Computed values

We ran MACE-MPA-0 (machine-learned potential) on TiMoN in I41md, No. 109 and found that its bulk modulus B0 is 235 GPa.

We ran r2SCAN on a Mn atom occupying an Ir lattice site in La5Ir2O12 in C2/m, No. 12 (1 in every 4 substituted) and found that its D(E) averaged from about 0.4 eV below to about 0.4 eV above EF is 0.164 states/eV per atom, its electron spin polarization in an energy window around EF is 14.14 %, its total spin magnetic moment of the cell is 1.996 μB and its largest on-site spin moment is 2.667 μB.

When ferroelectric LiNbO3 in R3c is calculated with GW (G0W0@r2SCAN), the calculated widest band gap in the vicinity of the Fermi level is 5.321 eV and the calculated E_gap (HOMO-LUMO) is 5.321 eV. Measurements on it find an optical gap of 3.78 eV (ferroelectric, direct, optical absorption).

When Mg2YAu2 in I4/mmm, No. 139 is calculated with HSE06, the calculated energy band gap is 0.00 eV.

When MgCdSTe in Pmm2, No. 25 is calculated with r2SCAN, the unit-cell edge length a is 4.351 Å, the length of lattice vector b is 4.373 Å and the cell parameter along the c axis is 6.063 Å.

When a K atom occupying a Sr lattice site in Sr2TiRuO6 in Fm-3m, No. 225 (1 in every 8 substituted) is calculated with r2SCAN+rVV10, the D(E) averaged from about 0.4 eV below to about 0.4 eV above EF is 0.184 states/eV per atom, the electron spin polarization in an energy window around EF is -96.74 %, the total spin magnetic moment of the cell is 9 μB and the largest on-site spin moment is 1.367 μB.

We ran r2SCAN+D3(BJ)-ATM on S substituting for N in LaHfNO2 in I212121 (1 in 6) (remark: doubtful: it includes the strain energy of another functional's geometry) and found that its substitution energy E_sub is 1.67 eV.

When Mg3ZnGa2P2N8 in P1, No. 1 is calculated with HSE06, the S-wave velocity of the polycrystalline material is 4.745 km s⁻¹ and the elastic Debye temperature θD is 709.9 K.

We ran EAM (force field) on the (3 1 1) face of Pt in Fm-3m, No. 225 (film 9.5 angstroms in thickness) and found that its surface formation energy is 1.83 J/m². Measurements on Pt (Fm-3m) find a mean surface energy of 2.28 J/m² (polycrystal).

When a vanadium atom occupying a W lattice site (site 2 of 2) in W3Cr2N5 in P-6m2, No. 187 (1 in every 12 substituted) is calculated with r2SCAN, the unit-cell edge length a is 2.800 Å, the cell parameter along the c axis is 13.71 Å, the average of the 6 shortest interatomic distances from the doping site is 2.153 Å and the per-atom volume change ΔV/V0 is -0.803 %.

We ran r2SCAN on CsNa2As in Pmmn and found that its unit-cell edge length a is 5.093 Å, its length of lattice vector b is 7.127 Å and its cell parameter along the c axis is 7.489 Å.

We ran HSE06 on Pb7SSe4Te2 in Fmm2, No. 42 and found that its calculated widest band gap in the vicinity of the Fermi level is 0.771 eV and its calculated E_gap (HOMO-LUMO) is 0.771 eV.